Calculated properties

With MACE-MPA-0+D3(BJ) (machine-learned potential), we obtain for a nanosheet of MoSSe (P-3m1, No. 164) (thickness of 2 layers) a cleaving energy of 0.5 J/m2.